Within TASK, a vacant O site with 2 N occupying 2 adjacent O sites, near the amorphous Al2O3/amorphous InGaZnO4 interface (z = 1.5 Å into amorphous InGaZnO4, with z = 0 at interface 1) (remark: one site in one model; the same calculation in HSE06 missed its lab check) is found to have a thermodynamic charge-state transition energy (+2/0) measured from the valence band top of amorphous InGaZnO4 of 1.41 eV. C-for-O substitution near the interface of a-SiO2 capping a-InGaZnO4 (model 2) (z = 4.0 Å into amorphous InGaZnO4, with z = 0 at interface 1) was studied in hybrid DFT (HSE06) (remark: one site in one model; a metastable level; the glass itself may hold the carrier; includes a wider rearrangement of the stack; an unsure charge correction; this method missed its lab check), where its thermodynamic charge-state transition energy (+3/+2) measured from the valence band top of amorphous InGaZnO4 equals 1.72 eV.